Q: What does r2SCAN+U give for Np2PuF11 (space group Ibam)?
A: The site moments (Np) is 2.60 μB and the site moments (Pu) is 4.44 μB.

Task: estimate the r²SCAN result for Y$_{2}$Pt$_{4}$CuAl$_{3}$ (space group P-4m2).
Answer: interband ε2 (0.5 eV) 96, interband ε2 (0.75 eV) 56, interband ε2 (1 eV) 37, interband ε2 (1.25 eV) 26, interband ε2 (1.5 eV) 24 and interband ε2 (2 eV) 14

Q: What does r²SCAN give for ordered Zr$_{0.2}$Ti$_{0.8}$Ru (space group P4/mmm)?
A: The interband ε2 (0.5 eV) is 18, the interband ε2 (0.75 eV) is 23, the interband ε2 (1 eV) is 20, the interband ε2 (1.25 eV) is 19, the interband ε2 (1.5 eV) is 21 and the interband ε2 (2 eV) is 35.

Q: What does r²SCAN give for Y$_{2}$PdPt (space group P2$_{1}$/m)?
A: The reflectance (450 nm) is 46 %, the reflectance (550 nm) is 45 %, the reflectance (633 nm) is 47 % and the reflectance (650 nm) is 48 %.

Q: What does r²SCAN give for CoNi$_{7}$ (space group Fm-3m)?
A: The site moments (Co) is 1.96 μB.

Q: What does r²SCAN give for CoGe$_{13}$Si$_{17}$P (space group P1)?
A: The calculated band gap is 0.18 eV.

Task: estimate the r²SCAN result for Sc$_{2}$GeSe (space group R-3m).
Answer: mean Bader charge (Sc) 1.63 e, mean Bader charge (Ge) -1.85 e and mean Bader charge (Se) -1.41 e

Task: estimate the r2SCAN+rVV10 result for C$_{19}$H$_{13}$ClO$_{2}$ (space group P2$_{1}$).
Answer: electrons per atom (filled shells, Cl 3p) 5.1 and band centre from the valence band top (filled shells, Cl 3p) -3.22 eV